Simulation summary

We ran DFT-r2SCAN on orthorhombic Ag2Au4Sn in #65 and found that its avg. Bader vol. (Ag) is 15.9 Å^3, its avg. Bader vol. (Au) is 22.3 Å^3 and its avg. Bader vol. (Sn) is 18.9 Å^3. When hexagonal Nb4SiC2S in #187 is calculated with DFT-r2SCAN, the avg. Bader vol. (Nb) is 12.5 Å^3, the avg. Bader vol. (Si) is 18.9 Å^3, the avg. Bader vol. (C) is 11.6 Å^3 and the avg. Bader vol. (S) is 18.6 Å^3. We ran r2SCAN+rVV10 on monoclinic KCuAu2S2 in #12 and found that its avg. Bader vol. (K) is 21.8 Å^3, its avg. Bader vol. (Cu) is 15.7 Å^3, its avg. Bader vol. (Au) is 28.2 Å^3 and its avg. Bader vol. (S) is 25.4 Å^3. When tetragonal InSnMoO6 in #102 is calculated with r2SCAN+U, the avg. Bader vol. (In) is 11.4 Å^3, the avg. Bader vol. (Sn) is 10.1 Å^3, the avg. Bader vol. (Mo) is 9.5 Å^3 and the avg. Bader vol. (O) is 12.9 Å^3. We ran DFT-r2SCAN on tetragonal Sc2Mg3AgAu2 in #115 and found that its avg. Bader vol. (Sc) is 12.0 Å^3, its avg. Bader vol. (Mg) is 7.5 Å^3, its avg. Bader vol. (Ag) is 25.6 Å^3 and its avg. Bader vol. (Au) is 39.4 Å^3. When triclinic Mg8V5O16 in #1 is calculated with r2SCAN+U, the avg. Bader vol. (Mg) is 4.7 Å^3, the avg. Bader vol. (V) is 7.7 Å^3 and the avg. Bader vol. (O) is 13.7 Å^3. When monoclinic CaPbSn2S4 in #10 is calculated with r2SCAN+rVV10, the avg. Bader vol. (Ca) is 13.7 Å^3, the avg. Bader vol. (Pb) is 24.0 Å^3, the avg. Bader vol. (Sn) is 22.2 Å^3 and the avg. Bader vol. (S) is 28.7 Å^3. We ran r2SCAN+rVV10 on monoclinic C10H19N2O4P in #4 and found that its avg. Bader vol. (C) is 7.6 Å^3, its avg. Bader vol. (H) is 6.8 Å^3, its avg. Bader vol. (P) is 3.8 Å^3, its avg. Bader vol. (O) is 16.3 Å^3 and its avg. Bader vol. (N) is 14.2 Å^3. We ran DFT-r2SCAN on monoclinic MgZr2S4 in #10 and found that its avg. Bader vol. (Mg) is 5.7 Å^3, its avg. Bader vol. (Zr) is 13.2 Å^3 and its avg. Bader vol. (S) is 27.3 Å^3. When orthorhombic FrZnAmTe3 in #63 is calculated with r2SCAN+rVV10, the avg. Bader vol. (Fr) is 44.0 Å^3, the avg. Bader vol. (Zn) is 16.7 Å^3, the avg. Bader vol. (Am) is 22.6 Å^3 and the avg. Bader vol. (Te) is 47.1 Å^3. When trigonal V6C2N in #162 is calculated with DFT-r2SCAN, the avg. Bader vol. (V) is 10.6 Å^3, the avg. Bader vol. (C) is 10.8 Å^3 and the avg. Bader vol. (N) is 10.1 Å^3. When cubic V2WCr in #225 is calculated with DFT-r2SCAN, the avg. Bader vol. (V) is 10.7 Å^3, the avg. Bader vol. (W) is 20.3 Å^3 and the avg. Bader vol. (Cr) is 12.8 Å^3. We ran DFT-r2SCAN on La2Mg4IrAg in Amm2 and found that its avg. Bader vol. (La) is 26.8 Å^3, its avg. Bader vol. (Mg) is 12.9 Å^3, its avg. Bader vol. (Ir) is 46.3 Å^3 and its avg. Bader vol. (Ag) is 40.8 Å^3. We ran DFT-r2SCAN on SrYAu2Ga2 in P-3m1 and found that its avg. Bader vol. (Sr) is 20.2 Å^3, its avg. Bader vol. (Y) is 14.8 Å^3, its avg. Bader vol. (Au) is 30.4 Å^3 and its avg. Bader vol. (Ga) is 20.9 Å^3. When C13H16FN5O2S2 in P-1 is calculated with r2SCAN+rVV10, the avg. Bader vol. (C) is 9.5 Å^3, the avg. Bader vol. (H) is 5.8 Å^3, the avg. Bader vol. (O) is 18.2 Å^3, the avg. Bader vol. (N) is 14.0 Å^3, the avg. Bader vol. (S) is 14.8 Å^3 and the avg. Bader vol. (F) is 14.9 Å^3. When trigonal KRhIO6 in #149 is calculated with DFT-r2SCAN, the avg. Bader vol. (K) is 20.7 Å^3, the avg. Bader vol. (Rh) is 11.2 Å^3, the avg. Bader vol. (I) is 9.0 Å^3 and the avg. Bader vol. (O) is 15.4 Å^3.